{"compound": "a-InGaZnO4 at a low density of 4.75 g/cm³", "system": "O atom (bonded to 2 In, 1 Ga and 1 Zn; 3.50 Å from the defect) at an O vacancy holding one H (charge +1; as H on metal; the missing O was bonded to 2 In and 1 Ga; nearest metals Ga at 1.8 Å, In at 2.3 Å, In at 2.4 Å, Ga at 3.3 Å and Zn at 3.4 Å)", "method": "r²SCAN", "remark": "such values missed their lab check; a learned potential made the glass; the sign means little, as η is near 1", "¹⁷O quadrupolar coupling constant C_Q [MHz]": 3.71, "electric field gradient asymmetry parameter": 0.96}